Calculated properties

We ran HSE06 on orthorhombic CGe7 [Pmm2, No. 25] and found that its ΔHf is 0.29 eV per atom.
When trigonal AuAlS2 [P3m1, No. 156] is calculated with PBEsol, the ΔHf is -0.60 eV per atom.
We ran PBEsol on monoclinic ScIn2GaN4 [C2/m, No. 12] and found that its ΔHf is -0.41 eV per atom.
When rhombohedral InBPSb [R3m, No. 160] is calculated with r²SCAN, the ΔHf is 0.03 eV per atom.
When hexagonal HfZrCS [P-6m2, No. 187] is calculated with PBEsol, the ΔHf is -1.48 eV per atom.
We ran r2SCAN+D3(BJ) on tetragonal HgCd2ZnTe4 [I-4, No. 82] (remark: doubtful: it includes the strain energy of another functional's geometry) and found that its ΔHf is -0.43 eV per atom.
When ZnCdSe2 [P4/mmm] is calculated with HSE06, the ΔHf is -0.54 eV per atom.
When Mg3HgS2SeTe [Cm] is calculated with PBEsol, the ΔHf is -0.90 eV per atom.
We ran revTPSS on trigonal Fe5Ge [P-3m1, No. 164] (remark: doubtful: it includes the strain energy of another functional's geometry) and found that its ΔHf is -0.12 eV per atom.
When rhombohedral V3Nb3Ir2 [R32, No. 155] is calculated with MACE-MPA-0 (machine-learned potential), the ΔHf is -0.39 eV per atom.
We ran r²SCAN on orthorhombic Ba2MgInAl6 [C222, No. 21] and found that its ΔHf is -0.29 eV per atom.
When monoclinic MgMoSe4 [P2/c, No. 13] is calculated with PET-OMat-S (machine-learned potential), the ΔHf is -0.45 eV per atom.
We ran RPA@r2SCAN on tetragonal ScIrSi3 [I4mm, No. 107] (remark: doubtful: it includes the strain energy of another functional's geometry) and found that its ΔHf is -0.54 eV per atom.
We ran RPA@r2SCAN on orthorhombic W2CrMo3 [Amm2, No. 38] and found that its ΔHf is 0.03 eV per atom.
When orthorhombic K2Ca2I5Br [Amm2, No. 38] is calculated with PET-OMat-S+D3(BJ) (machine-learned potential), the ΔHf is -1.94 eV per atom.
We ran PBEsol on RbMgScCl6 [P312] and found that its ΔHf is -2.11 eV per atom.
We ran MS-PBEl on trigonal VMo3S2Se6 [P3m1, No. 156] (remark: doubtful: it includes the strain energy of another functional's geometry) and found that its ΔHf is -0.67 eV per atom.
We ran optB88-vdW on orthorhombic In3PAsBi [Imm2, No. 44] and found that its ΔHf is -0.10 eV per atom.
When hexagonal YCu2Zn3 [P6/mmm, No. 191] is calculated with SOGGA, the ΔHf is -0.32 eV per atom.
When monoclinic In6Al2Sb5As3 [Cm, No. 8] is calculated with PET-OMat-S (machine-learned potential), the ΔHf is -0.17 eV per atom.
We ran BLYP on trigonal Hf3ZrSn2C2 [P3m1, No. 156] and found that its ΔHf is -0.74 eV per atom.
We ran HSE06 on rhombohedral Pt2Ag3 [R-3m, No. 166] and found that its ΔHf is -0.07 eV per atom.
When orthorhombic SnGe2O6 [Ima2, No. 46] is calculated with HSE06, the ΔHf is -1.53 eV per atom.
We ran LDA on monoclinic AgAuAs2O4 [Pm, No. 6] and found that its ΔHf is -0.90 eV per atom.
We ran RPA@r2SCAN on AgSiP [R3m] and found that its ΔHf is -0.04 eV per atom.
When rhombohedral Ga3Al5As4Sb4 [R3m, No. 160] is calculated with PET-OMAD-S (machine-learned potential), the ΔHf is -0.21 eV per atom.
When trigonal NaScS2 [P-3m1, No. 164] is calculated with LDA, the ΔHf is -2.03 eV per atom.
We ran LDA on tetragonal Pt5SnSi [P4/mmm, No. 123] and found that its ΔHf is -0.56 eV per atom.
When orthorhombic CaS2 [Immm, No. 71] is calculated with MACE-MPA-0 (machine-learned potential), the ΔHf is -1.31 eV per atom.
We ran PBEsol on hexagonal SrPt2Zn3 [P6/mmm, No. 191] and found that its ΔHf is -0.59 eV per atom.
We ran TM on orthorhombic ZrCu2SiGe [Cmcm, No. 63] and found that its ΔHf is -0.49 eV per atom.
When tetragonal CeScSi [I4/mmm, No. 139] is calculated with TM (remark: doubtful: it includes the strain energy of another functional's geometry), the ΔHf is -0.58 eV per atom.